Simulation summary

| Compound | Space group | Method | Result |
|---|---|---|---|
| InSc₂Cl₂F₅ | #123 | r2SCAN+rVV10 | volume 20.0 Å³ per atom |
| NH₆F₃ | #44 | DFT-r2SCAN | magnetic moment 0.00 μB per atom |